First-principles data

SiO2(101) (α-cristobalite, 4.9 single silanols/nm²), band of the O-H stretch of weakly hydrogen-bonded OH bonded to Al and Si (one mode per cell) at the reacting site after the step O-SiMe3* + AlMe2(OiPr) → O-AlMe(OiPr)* + SiMe4 (earlier: SiMe3(NMe2) binds at O-H and loses NMe2 as HNMe2), 1.6 nm² cell; r2SCAN+rVV10 (remark: not checked against measurements; the product may have lower forms); infrared band strength per cell for out-of-plane polarisation: 0.0 km/mol
clean (110) surface of molybdenum, band of the bend of CH bonded to two C and Mo (mixed with the in-plane vibration of H bonded to three Mo; the 2nd highest in wavenumber of 3 such; one mode per cell) at the reacting site after the step C5H5* → C5H4* + H* (earlier: Cp is adsorbed alone), 1.1 nm² cell; r2SCAN+rVV10 (remark: not checked against measurements; the product may have lower forms); infrared band strength per cell for out-of-plane polarisation: 0.0 km/mol
amorphous InGaZnO4 surface carrying 6.9 × 10¹⁴ OH/cm², band of the symmetric N-C stretch of CH2 bonded to C and N (mixed with the C-C stretch of CH3 bonded to C; rock of CH3 bonded to C; the higher in wavenumber of 2 such; one mode per cell) at the reacting site before the step O-H* + O-SiH2(NEt2)* → (O)2SiH2* + HNEt2 (earlier: SiH2(NEt2)2 binds at O-H and loses NEt2 as HNEt2), 1.2 nm² cell; r2SCAN+rVV10 (remark: not checked against measurements; one small patch, and a learned potential made the glass); infrared band strength per cell for out-of-plane polarisation: 21 km/mol
Si(001)-2×1 with all other surface sites capped by H, band of the rock of GeH3 bonded to Si (mixed with the rock of GeH3 bonded to Ge; motion of the slab's own bonds; 2 modes per cell) at the reacting site after the step Ge2H6(g) → GeH3* + GeH3* (at neighbouring atoms of two dimers in one row (bare Si and bare Ge)), 2.4 nm² cell; r2SCAN+rVV10 (remark: not checked against measurements; the product may have lower forms); infrared band strength per cell for out-of-plane polarisation: 0.4 km/mol
(0001) surface of β-Si3N4 bearing 6.0 NH2 and 6.0 NH per square nanometer, band of the skeletal bend at C bonded to O and Ru (mixed with the antisymmetric Ru-C stretch of C bonded to O and Ru; skeletal bend at Ru bonded to six C and N; the lower in wavenumber of 2 such; one mode per cell) at the reacting site after the step Ru(chd)(CO)3 → Ru(chd)(CO)2* + CO (chd = 1,3-cyclohexadiene), 1.5 nm² cell; rev-vdW-DF2 (remark: not checked against measurements; the product may have lower forms); infrared band strength per cell for out-of-plane polarisation: 0.0 km/mol
adsorbate-free α-Al2O3(0001), band of the rock of CH3 bonded to Si (mixed with the antisymmetric Si-C stretch of CH3 bonded to Si; the 3rd highest in wavenumber of 4 such; one mode per cell) at the reacting site after the step SiMe3Cl → SiMe3* + Cl*, 1.4 nm² cell; r2SCAN+rVV10 (remark: not checked against measurements; other bonds also changed, which the equation doesn't show; the product may have lower forms); infrared band strength per cell for out-of-plane polarisation: 1.7 km/mol
hydroxylated m-HfO2(-111) with 2.3 terminal and 2.3 bridging OH groups per nm², band of the symmetric Hf-O stretch of OH bonded to two Hf (mixed with the bend of OH bonded to two Hf; Hf-O stretch of OH bonded to two Hf; 2 modes per cell) at the reacting site after the step O-H* + HfCl4 → O-HfCl3* + HCl, 1.3 nm² cell; r2SCAN+rVV10 (remark: not checked against measurements; the product may have lower forms; less sure, as it couples to atoms that were held); infrared band strength per cell for out-of-plane polarisation: 23 km/mol
Ir(111), with a quarter layer of O in fcc hollows (2×2), band of the skeletal bend at CH bonded to two C and Ru (mixed with the bend of CH bonded to two C and Ru; the 2nd highest in wavenumber of 3 such; one mode per cell) at the reacting site after the step Ru(EtCp)2 → C14H17Ru* + H* (Ru(EtCp)2 dissociates at a C-H bond of an ethyl's CH3), 1.0 nm² cell; PBEsol (remark: not checked against measurements; the product may have lower forms); infrared band strength per cell for out-of-plane polarisation: 0.2 km/mol